Simulation summary

* Al [Fm-3m], (111) cleavage with V replacing Al atoms at the fracture plane, 3.63 V atoms/nm² (1 per 4 primitive surface cells), charge-neutral supercell, cleaved between atomic layers 2.30 Å apart: r2SCAN (remark: not checked against measurements) energy per unit cross-sectional area to cleave into two relaxed surfaces 2.09 J m-2
* Co [P63/mmc], cleavage through a sheet of Sc on Co sites in the (0001) plane, 4.78 Sc per nm² or 1 per 4 primitive cells of the plane, neutral cell, cut between atomic planes 1.98 Å apart: r²SCAN on rescaled PBEsol geometries (remark: not checked against measurements) energy per unit cross-sectional area to cleave into two relaxed surfaces 3.36 J m-2
* Cu [Fm-3m], cleavage through a sheet of Fe on Cu sites in the (111) plane, 4.52 Fe per nm² or 1 per 4 primitive cells of the plane, neutral cell, cut between atomic planes 2.06 Å apart: PBEsol on rescaled r²SCAN geometries (remark: not checked against measurements) energy per unit cross-sectional area to cleave into two relaxed surfaces 3.40 J m-2
* Rh [Fm-3m], (111) cleavage with Li replacing Rh atoms at the fracture plane, 4.0 Li atoms/nm² (1 per 4 primitive surface cells), charge-neutral supercell, cleaved between atomic layers 2.19 Å apart: PBEsol on rescaled r²SCAN geometries (remark: not checked against measurements; may be of another magnetic state) energy per unit cross-sectional area to cleave into two relaxed surfaces 4.62 J m-2
* Mo [Im-3m], cleavage fracture along a (100) sheet of H_i defects, 20.14 H atoms/nm² (2 per primitive in-plane cell), charge-neutral supercell, cleaved between atomic layers 1.58 Å apart: RPBE on rescaled r²SCAN geometries (remark: not checked against measurements; may be of another magnetic state; may depend on the slab's thickness) energy per unit cross-sectional area to cleave into two relaxed surfaces 3.19 J m-2
* Si [Fd-3m], cleavage along the (211) plane, cut within an atomic layer, leaving some of its atoms on each side: r2SCAN (remark: not checked against measurements; may depend on the slab's thickness; the slab may have begun to change phase, so it may depend on the thickness) relaxed cleavage energy (sum over both faces, 1×1 cell) 3.33 J m-2
* RuSi [Pm-3m], cleavage along the (110) plane, interlayer spacing 2.06 Å at the cut, mixed Ru/Si termination on both faces: r²SCAN+rVV10 on r²SCAN geometries (remark: not checked against measurements) relaxed cleavage energy (sum over both faces, 1×1 cell) 4.01 J m-2, unrelaxed work of separation (both surfaces combined) 4.36 J m-2, σ_max of the rigid traction–separation curve (estimated at the r²SCAN peak position) 32.6 GPa
* Al2Pt [Fm-3m], cleavage along the (111) plane, fluorite structure, cleaved between atomic layers 1.70 Å apart, both surfaces Al-terminated: RPBE on rescaled r²SCAN geometries (remark: not checked against measurements) relaxed cleavage energy (sum over both faces, 1×1 cell) 2.06 J m-2, unrelaxed work of separation (both surfaces combined) 2.26 J m-2, σ_max of the rigid traction–separation curve (estimated at the r²SCAN peak position) 15.8 GPa
* Pt [Fm-3m], cleavage through a sheet of Ru on Pt sites in the (111) plane, 3.72 Ru per nm² or 1 per 4 primitive cells of the plane, neutral cell, cut between atomic planes 2.27 Å apart: PBEsol on rescaled r²SCAN geometries (remark: not checked against measurements) energy per unit cross-sectional area to cleave into two relaxed surfaces 4.03 J m-2